DFT results

Y substituting for Ba in KBa4Bi3O (space group Fmmm) (1 in 16) was studied in r2SCAN (remark: doubtful: it includes the strain energy of another functional's geometry), where its ΔE_sub equals 0.53 eV.